DFT results

According to r2SCAN, interstitial C at the metastable form of the coincidence interface of C54 TiSi2(001) with N-terminated wurtzite AlN(000-1) (most stable site, one solute atom per 0.79 nm², matched at 4:9 surface cells, rotated by 0.1°, AlN strained by 2.5% and 1.9%, with a the shortest axis and c the longest) (remark: an idealized interface, with no sites tried inside the AlN; the clean interface may be only metastable) has a distance between the carbon solute and its closest silicon neighbor of 1.85 Å, a distance between the carbon solute and its closest titanium neighbor of 2.07 Å, a Bader charge of solute C of -2.29 e and a Voronoi volume V_V of solute C of 10.9 Å3.